First-principles data

Compound; Space group; System; Method; Result
AsTe; Fm-3m; -; r2SCAN+rVV10, for the best-conducting or the mean polarisation; energy of the lowest plasmon for the best-conducting or the mean polarisation 5.93 eV
Gd2MoO6; C2/c; (241) surface; r²SCAN; surface energy 0.97 J/m²